When MgMn2S4 (Fd-3m) is calculated with LDA, the net moment is 0.57 μB per atom.
When Bi₂RuFeO₆ (R3) is calculated with PBEsol, the net moment is 0.50 μB per atom.
When ZrCrSb₂ (P3̄m1) is calculated with PBE (remark: not the ground state), the net moment is 0.72 μB per atom.
When a two-dimensional crystal of MnBr₂ (cell parameters taken from FeBr₂) is calculated with LDA, the net moment is 1.67 μB per atom.